formula & symmetry & method & result \\
\hline
ordered CaPt$_{2}$Ga$_{0.5}$Al$_{1.5}$ & P$\bar{4}$m2, No. 115 & r²SCAN & Al 3p electron count per atom (filled states) 2.3; E$_{F}$-referenced center of mass of the occupied Al 3p partial DOS -3.59 eV \\
Tl4MnIn3S8 & R-3m & r²SCAN & D(E$_{F}$) with spin-orbit interaction 0.21 per eV per atom \\